Simulation summary

## cleavage of HCl* to Cl* + H* on Rh(111) with a preadsorbed N adlayer of areal density 6.0 nm⁻², supercell area of 1.01 nm²
harmonic transition-state theory on optB88-vdW//rev-vdW-DF2 results
remark: the same calculation in rev-vdW-DF2 missed its lab check on clean surfaces' barriers; the layer has a lower arrangement that the search missed; the layer rearranges into a lower form than its reference; any barrier to entering the layer is left out
log10 of the reaction probability per collision from the gas (300 °C, if the layer doesn't block it): 0.0